Calculated properties

InSbSe₂ in P4/mmm | HSE06 (remark: doubtful) | formation energy from the elements: -0.2 eV atom⁻¹
BaSnN₂ in I4̄2d | LDA (remark: doubtful: it includes the strain energy of another functional's geometry) | formation energy from the elements: -0.8 eV atom⁻¹
HfVTi2N4 in Pmm2 | PET-MAD-S 1.6 (machine-learned potential) | formation energy from the elements: -1.7 eV atom⁻¹
Ca₄GaSn in P4/mmm | r2SCAN | formation energy from the elements: -0.5 eV atom⁻¹